First-principles data

formula, symmetry, system, theory, remark, result
Ag2MoBr6, "R-3, #148", under uniaxial strain of +1% in the [11-20] direction, DFT-LDA, -, density of states within about 0.2 eV of the Fermi energy 0.525 states/eV per atom; spin polarization around the Fermi energy 99.82 %; maximum site-projected spin moment 1.729 μ_B
Be2Zn5S7, "R3m, #160", "+3% biaxial strain in (0001), no Poisson relaxation", HSE06 hybrid DFT, -, theoretical min. direct gap 3.490 eV; m_h* (harmonic average over directions) 0.591 m₀; strain energy per atom 18.01 meV/atom; half-trace of the in-plane stress tensor (compression negative) 4.921 GPa
HfZr2Pt2NiAl3, "Amm2, #38", -, r2SCAN meta-GGA, -, cell length a 3.547 Å; lattice constant b 12.20 Å; unit-cell edge length c 7.075 Å; density ρ 9.663 g/cc; mean nearest-neighbor separation 2.632 Å
TaWS3Se, "P3m1, #156", -, rVV10, -, density of states within about 0.4 eV of the Fermi energy 0.365 states/eV per atom; Hill-averaged shear modulus G_H 30.40 GPa; Young's modulus E in the Hill approximation 77.22 GPa; elastic tensor component C11 191.7 GPa; elastic tensor component C12 55.67 GPa; elastic tensor component C13 11.16 GPa
PbCdSn2Se4, "Fmmm, #69", -, DFT-LDA, -, theoretical band-gap energy 0.00 eV
Si2CP4, "Aea2, #41", [010]–[100] shear strain: +1.8%, SCAN+rVV10, doubtful: the gap is so narrow that the bands may be crossed or inverted, theoretical min. direct gap 0.837 eV
RbKO6, "C2/m, #12", -, r2SCAN meta-GGA, -, density of states within about 0.2 eV of the Fermi energy 1.561 states/eV per atom
LaTeF, "P4/nmm, #129", -, DFT (PBEsol), -, mean atomic volume 22.7 A^3/atom
Mo15Ru, Pm-3m, -, r2SCAN meta-GGA, -, mean atomic volume 15.6 A^3/atom
Sc4PdPt2Ga, "R-3m, #166", under uniaxial strain of -0.75% in the [0001] direction, r2SCAN meta-GGA, -, density of states within about 0.2 eV of the Fermi energy 0.519 states/eV per atom; strain energy per atom 0.519 meV/atom; stress along the uniaxial loading direction (positive for tension) -1.155 GPa
Na2InBiI6, R3, +0.5% biaxial strain in the (0001) plane, HSE06 hybrid DFT, -, mean atomic volume 42.9 A^3/atom
Sc3Zn2In, "P4/mmm, #123", -, BEEF-vdW, -, mean atomic volume 20.2 A^3/atom
YTi3N4, P63/mmc, on the lattice of YHf3N4, r2SCAN meta-GGA, -, density of states within about 0.4 eV of the Fermi energy 0.466 states/eV per atom; Hill-averaged shear modulus G_H 102.4 GPa; Young's modulus E in the Hill approximation 241.4 GPa; elastic tensor component C11 266.1 GPa; elastic tensor component C12 68.43 GPa; elastic tensor component C13 36.42 GPa
Ru2Co11NiZn2, I4/mmm, -1% biaxial strain in the (001) plane, PBEsol+DMFT, -, largest screened d-shell local moment in the paramagnetic phase 0.746 μ_B; largest instantaneous d-shell magnetic moment 1.556 μ_B; quasiparticle mass enhancement 1/Z 1.901
Os2B3, "P63/mmc, #194", -, r2SCAN meta-GGA, -, mean atomic volume 9.6 A^3/atom
InSe, "C2/m, #12", under uniaxial strain of -2% in the [100] direction, HSE06+D3, -, longest Se bond length in the first coordination shell 2.671 Å; average transverse strain 2.063 %
NaHSe, P21/m, -, rev-vdW-DF2, -, mean atomic volume 19.4 A^3/atom
Sn2HfO4, "P42/mbc, #135", -, B3LYP, -, mean atomic volume 18.1 A^3/atom
BaAuGa2, "Cmcm, #63", -, PET-OMAD-S (machine-learned potential), -, Hill-averaged shear modulus G_H 19.02 GPa; Young's modulus E in the Hill approximation 50.52 GPa; Hill-averaged Poisson ratio 0.328; polycrystalline P-wave velocity 3.000 km s⁻¹; shear sound speed (polycrystalline) 1.518 km s⁻¹; elastic Debye temperature θ_D 176.1 K
HfPd4Al3, "R-3m, #166", -2% isotropic strain within the (0001) plane, PET-OMAD-S (machine-learned potential), -, strain energy per atom 6.949 meV/atom; half-trace of the in-plane stress tensor (compression negative) -3.673 GPa
NbW2S3Te3, "Cm, #8", "+2.4% biaxial strain in (100), no Poisson relaxation", HSE06+D3(BJ), -, theoretical band-gap energy 0.00 eV
PtNi3Ge2, "P-6m2, #187", -, DFT (PBEsol), -, density of states within about 0.2 eV of the Fermi energy 0.612 states/eV per atom
K2SiBr6, "I4/m, #87", -, r2SCAN meta-GGA, -, median photon energy hν for optical transitions 8.523 eV
Mg5Au3, "Cmmm, #65", -, HSE06 hybrid DFT, -, density of states within about 0.2 eV of the Fermi energy 0.233 states/eV per atom
LaCrH6, "R-3m, #166", -, r2SCAN+rVV10, not the ground state, formation energy -0.32 eV/atom
WMn2AlB4, "Pmmm, #47", -, HSE06 hybrid DFT, doubtful, lowest q = 0 optical phonon frequency ν_opt (minus sign if imaginary) 118.5 cm^-1
MgLi2SiSe4, "I-42m, #121", -, r2SCAN-L, -, formation energy -1.06 eV/atom
MnFe3Co, "I4mm, #107", -, vdW-DF-C09, -, magnetic moment 2.03 μ_B/atom
BeP2, "P21/c, #14", -, mBJ, doubtful, m_e* 0.51 m₀
CoNiP, "P4/nmm, #129", -1.5% isotropic strain within the (100) plane, OFR2, "doubtful: the average over energy may be far from the value at the Fermi level itself, and can even change the other way", density of states within about 0.2 eV of the Fermi energy 0.189 states/eV per atom
Nb3Co, "P4/mmm, #123", -, v2-sregTM, -, magnetic moment 0.29 μ_B/atom
Cr7Sn, "Pm-3, #200", -, HSE06 hybrid DFT, -, mean atomic volume 12.4 A^3/atom